Simulation summary

## α-cristobalite SiO<sub>2</sub>(101) with a single-silanol density of 4.9 nm⁻², band of the O-H stretch of OH bonded to Si (one mode per cell) at the reacting site after the step O-HfCl3* + HCOOH → O-HfCl2(O2CH)* + HCl (earlier: HfCl4 binds at O-H and loses Cl as HCl), 1.6 nm² cell
DFT (PBEsol) results
remark: not checked against measurements; another conformer than in r2SCAN+rVV10; the product may have lower forms
infrared intensity (per cell, field normal to the surface): 1.6 km/mol

## amorphous HfO2 with 6.7 OH per nm², surface O atom (bonded to H and Hf, and to Ti of the adsorbate; 2.0 Å below the adsorbate-free surface's top heavy atom; one of 2 alike) beside intact adsorbed TiF4, coverage 0.84 per nm²
r2SCAN+rVV10 results
remark: one small patch, and a learned potential made the glass; partly dissociated, with a bond stretched by over 18%; a bond of the surface opens
bond length O-H: 0.96 Å
bond length O-Hf: 2.19 Å
bond length O-Ti (to the adsorbate): 2.03 Å